First-principles data

Task: estimate the SevenNet-0 (machine-learned potential) result for orthorhombic Ba3Zr2SnO9 (Cmmm).
Answer: volume 15 Å³/atom

Q: What does r²SCAN give for monoclinic In4AsSb2P (Pm)?
A: The volume is 31 Å³/atom.